r2SCAN gives a (110)-oriented Mg2Te3O8 surface (space group C2/c, no. 15) an ionization potential of 6.49 eV.

r2SCAN+rVV10 predicts that the (110) surface of Mn2Te3O8 (space group C2/c) has an ionization potential of 4.69 eV.

r2SCAN gives a (10-12)-oriented LaFeTeO6 surface (space group P-31c, no. 163) an ionization potential of 5.63 eV.

r2SCAN gives the (001) surface of SrO2 (strontium dioxide) (space group I4/mmm, no. 139) an ionization potential of 5.07 eV.